At the DFT-r2SCAN level, the neutral S vacancy in eldfellite (FeNaS2O8) (36-atom cell) (remark: not the ground state) shows a largest atomic spin magnetic moment of 4.063 μ_B.
At the DFT (LDA) level, the (100) surface of GaAl4As5 [I-4m2] (8.0 Å film) shows an electron affinity (EA) of 4.41 eV.
At the PBEsol+DMFT level, AlGa2Fe6 [C2/m, monoclinic] shows a largest persistent d-electron local moment in the paramagnet of 1.735 μ_B and a largest instantaneous d-shell moment m_inst of 2.315 μ_B.
According to r2SCAN+rVV10, Ga substituting for Zr in scheelite-type ZrGeO4 (1 in 8) has a theoretical maximum gap around the Fermi energy of 4.188 eV and a theoretical highest occupied to lowest unoccupied eigenvalue gap of 0.000 eV.
According to SevenNet-0 (machine-learned potential), Mo2TaTi [Cmcm, orthorhombic] has an enthalpy of formation of -0.34 eV/atom.
According to BLYP, Ge substituting for In in chalcopyrite InAgS2 (1 in 8) (remark: doubtful: it includes the strain energy of another functional's geometry) has an energy of substitution of 1.34 eV.
According to DFT-PBEsol, the (11-20) facet of Ga4InNAs4 [R3m, rhombohedral] (5.9 Å film) has a γ_surf of 0.71 J m⁻².
According to DFT-PBEsol, N substituting for B in NiCo2B [C2, monoclinic] (1 in 8) has an average DOS within approximately ±0.4 eV of the Fermi level of 1.036 states/eV per atom, a spin polarization near the Fermi level of -50.04 %, a cell spin magnetic moment of 20.2 μ_B and a largest atomic spin magnetic moment of 1.626 μ_B.